compound, system, functional, remark, configuration-coordinate difference ΔQ between the q = +1 and q = 0 equilibrium geometries [amu^½ Å], "max. atomic displacement, +1/0 [Å]"
m-HfO2, "Se dopant on an O site, oxygen site having 3 hafnium neighbours, mean distance 2.08 Å, excess of spin-up over spin-down worth 1 μB at charge +1 and 0 μB at charge 0", r2SCAN, it has rearranged away from the named sites; one charge is never the lowest (negative U), 3.02, 0.24